| Compound | Symmetry | Case | Theory | Result |
|---|---|---|---|---|
| Ca3Zn2Sn3 | Cmcm | - | r²SCAN | density 4.95 g/cm^3; energy relative to the most stable decomposition products 41 meV atom⁻¹; cohesive energy 2.96 eV/atom; density of states at the Fermi level 0.18 per eV per atom |
| Ca3(BO3)P | No. 194 | - | r²SCAN | density 2.66 g/cm^3; energy relative to the most stable decomposition products -13 meV atom⁻¹; cohesive energy 5.64 eV/atom |
| ThSbTe | No. 129 | - | r²SCAN | density 8.80 g/cm^3; energy relative to the most stable decomposition products -45 meV atom⁻¹; cohesive energy 4.80 eV/atom; density of states at the Fermi level 0.40 per eV per atom |
| CdC2N2H10Cl4 | P21/c | - | r²SCAN+D4 | density 2.29 g/cm^3; energy relative to the most stable decomposition products 58 meV atom⁻¹ |
| ordered Hg0.75Cd0.25Te | No. 215 | - | r²SCAN+rVV10 | density 7.31 g/cm^3; energy relative to the most stable decomposition products 4 meV atom⁻¹; cohesive energy 1.92 eV/atom; density of states at the Fermi level 0.00 per eV per atom |
| Fe2Ni3 | No. 139 | - | r²SCAN | density 8.66 g/cm^3; energy relative to the most stable decomposition products 31 meV atom⁻¹; cohesive energy 4.74 eV/atom; density of states at the Fermi level 0.62 per eV per atom |
| Sr7ZnZr8(BO3)16 | No. 1 | spin polarization neglected | r²SCAN0 | density 4.11 g/cm^3 |
| MgCoNi | No. 38 | - | r²SCAN | density 6.03 g/cm^3; energy relative to the most stable decomposition products 27 meV atom⁻¹; cohesive energy 3.77 eV/atom; density of states at the Fermi level 0.62 per eV per atom |
| Sc2Fe3Al | No. 194 | - | r²SCAN | density 5.15 g/cm^3; energy relative to the most stable decomposition products 10 meV atom⁻¹; cohesive energy 4.53 eV/atom; density of states at the Fermi level 0.67 per eV per atom |
| carbon diselenide | No. 64 | spin polarization neglected | r²SCAN+rVV10 | density 3.33 g/cm^3; cohesive energy 3.67 eV/atom |
| bismuth oxyselenide | No. 139 | - | r²SCAN | density 9.43 g/cm^3; energy relative to the most stable decomposition products -49 meV atom⁻¹; cohesive energy 3.60 eV/atom |
| TaBeB | P-6m2 | - | r²SCAN | density 11.24 g/cm^3; energy relative to the most stable decomposition products -82 meV atom⁻¹; density of states at the Fermi level 0.06 per eV per atom |
| BaZnOSe | No. 186 | - | r²SCAN | density 5.37 g/cm^3; energy relative to the most stable decomposition products 38 meV atom⁻¹; cohesive energy 4.19 eV/atom |
| LiRh2Zn3 | No. 65 | - | r²SCAN+rVV10 | density 8.56 g/cm^3; energy relative to the most stable decomposition products 14 meV atom⁻¹; cohesive energy 3.49 eV/atom; density of states at the Fermi level 0.25 per eV per atom |
| Ba2Mg2Al15 | R-3m | - | r²SCAN+rVV10 | density 3.19 g/cm^3; energy relative to the most stable decomposition products 26 meV atom⁻¹; cohesive energy 3.51 eV/atom; density of states at the Fermi level 0.36 per eV per atom |
| NiCoV4O12 | No. 5 | - | r²SCAN+U | density 3.58 g/cm^3; energy relative to the most stable decomposition products -1 meV atom⁻¹ |